DFT results

| Formula | Symmetry | Method | Magnetic moment [μB per atom] |
|---|---|---|---|
| Mg4CdS5 | I4/m | r2SCAN meta-GGA | 0.00 |